When ZrAgZn2 [Fm-3m] is calculated with WC, the formation enthalpy is -0.21 eV atom⁻¹.